First-principles data

## zircon-type LuVO4 in I4_1/amd, No. 141, substitutional ruthenium on the vanadium site, 1 in every 6 substituted
r²SCAN results
substitution energy: 7.50 eV

## SrMg2P2(11-20) surface in P-3m1, No. 164, 10.7 Å thick film
mBEEF results
computed smallest direct gap: 2.067 eV

## Mg2ZrRh(100) surface in I4/mmm, No. 139, 10.7 Å thick film
HISS results
density of states within about 0.2 eV of the Fermi level: 0.553 states/eV per atom

## CoNiCu3 in Cm
r²SCAN results
volume: 11.1 Å³ per atom

## CaPt2 in P6_3/mmc, No. 194
HSE results
computed band gap: 0.00 eV

## MnGaGe in P4/nmm, No. 129
LDA results
density of states within about 0.4 eV of the Fermi level: 0.663 states/eV per atom
spin polarisation near the Fermi level: -47.07 %
largest spin moment on one atom: 1.466 μB
expt.: ordered moment = 1.66 μB (Cu2Sb type, for Mn, M(I) site)

## TiIr4Zn2Ga in P4/mmm, No. 123, neutral antisite titanium on the iridium sublattice, 32 atoms per supercell
GGA-PBEsol results
density of states within about 0.4 eV of the Fermi level: 0.323 states/eV per atom

## Na3Tl2Br5 in C2/m, No. 12, neutral bromine vacancy (4-fold site), 30 atoms per supercell
BEEF-vdW results
net spin moment of the cell: 1 μB
largest spin moment on one atom: 0.075 μB

## ordered Zr0.25Ti0.75Si0.875Ge0.125 in Cm, No. 8, neutral antisite zirconium on the titanium sublattice (site 3 of 5), 32 atoms per supercell
GGA-PBEsol results
density of states within about 0.4 eV of the Fermi level: 0.381 states/eV per atom

## WTi3O8 in P2/m, No. 10, neutral titanium vacancy (site 2 of 2), 24 atoms per supercell
PBEsol+DMFT results
largest lasting moment of a d shell in the paramagnet: 0.013 μB
largest instantaneous moment of a d shell: 1.188 μB

## TiTaCu(100) surface in P4/nmm, No. 129, 8.0 Å thick film
MACE-MPA-0 (machine-learned potential) results
surface energy: 2.04 J/m²

## MgCdZn3Te5, (010) film, about 9 Å thick (on the ordered crystal's own axes), with O for the outermost Te
HISS results
ionization potential: 6.01 eV